Simulation summary

Task: estimate the r²SCAN+rVV10 result for a vacuum-separated ZrO<sub>2</sub> (100) slab containing 2 cation planes and constructed from the nonpolar orthorhombic structure (space group Pbcn) (indices based on a 5.0 × 5.6 × 5.2 Å unit cell, bare surfaces) (remark: not checked against measurements; the Pbcn crystal isn't quite a minimum; the film left that phase as it relaxed, and what it became depends on the search).
Answer: mean metal–ligand bond distance ⟨d⟩ in metal layer 1 numbered from the surface and averaged over the two faces 2.048 Å

Task: estimate the r²SCAN+rVV10 result for a free-standing (101) film of 8 cation layers cut from polar orthorhombic (Pca21) Hf0.5Zr0.5O2 (polar axis c, Hf and Zr in alternate planes, with 3 × (O replaced by NH) on each face per 37 Å² cell) (remark: not checked against measurements; it may have no barrier to the lower form; only metastable).
Answer: average bond distance in metal layer 1 counting from the positively polarised surface 2.103 Å, average bond distance in metal layer 2 counting from the positively polarised surface 2.137 Å, average bond distance in metal layer 3 counting from the positively polarised surface 2.136 Å, average bond distance in metal layer 4 counting from the positively polarised surface 2.133 Å, average bond distance in metal layer 5 counting from the positively polarised surface 2.120 Å and average bond distance in metal layer 6 counting from the positively polarised surface 2.137 Å

Task: estimate the r²SCAN+rVV10 result for a slab model of the cubic HfO<sub>2</sub> (100) surface (Fm-3m, free-standing, 5 cation layers) (unpassivated, symmetry enforced) (remark: not checked against measurements; keeps its phase only while its symmetry is held).
Answer: mean metal–ligand bond distance ⟨d⟩ in metal layer 1 numbered from the surface and averaged over the two faces 2.074 Å, mean metal–ligand bond distance ⟨d⟩ in metal layer 2 numbered from the surface and averaged over the two faces 2.164 Å and mean metal–ligand bond distance ⟨d⟩ in metal layer 3 numbered from the surface and averaged over the two faces 2.187 Å